First-principles data

Q: What does HSE06 on r2SCAN geometries give for a Ga atom (bonded to 4 O; 3.08 Å from the defect) at an O vacancy (charge 0; the missing O was bonded to 2 Ga and 1 Zn; nearest metals Ga at 1.2 Å, Ga at 1.6 Å, Zn at 2.5 Å, Ga at 3.1 Å and Ga at 3.3 Å) in amorphous Ga-Zn oxide (Ga:Zn = 5:1) (remark: such values missed their lab check; a learned potential made the glass)?
A: The quadrupole coupling C_Q of ⁷¹Ga is -15.6 MHz.

Q: What does LAK on r2SCAN geometries give for a Ga atom (bonded to 4 O at 1.83 to 1.89 Å) in amorphous GaZnO_x (Ga/Zn = 2/1) (pristine, quenched model 4) (remark: such values missed their lab check; a learned potential made the glass)?
A: The quadrupole coupling C_Q of ⁷¹Ga is 18.2 MHz.

Q: What does r²SCAN give for a Ga atom (bonded to 5 O; 3.67 Å from the defect) at an O vacancy (charge +2; the missing O was bonded to 3 Ga; nearest metals Ga at 1.9 Å, Ga at 2.2 Å, Ga at 2.9 Å, Ga at 3.0 Å and Ga at 3.2 Å) in glassy Ga2O3 (remark: such values missed their lab check; a learned potential made the glass; includes a lasting rearrangement of the glass)?
A: The quadrupole coupling C_Q of ⁷¹Ga is -10.7 MHz and the field-gradient asymmetry η is 0.56.

Q: What does LAK on r2SCAN geometries give for a Ga atom (bonded to 4 O; 3.43 Å from the defect) at interstitial H (charge +1; as a hydroxyl; nearest metals In at 2.4 Å, In at 2.6 Å, Ga at 3.0 Å, In at 3.1 Å and In at 3.3 Å) in amorphous In-Ga-Zn oxide (In:Ga:Zn = 3:2:1) (remark: such values missed their lab check; a learned potential made the glass)?
A: The quadrupole coupling C_Q of ⁷¹Ga is 10.3 MHz.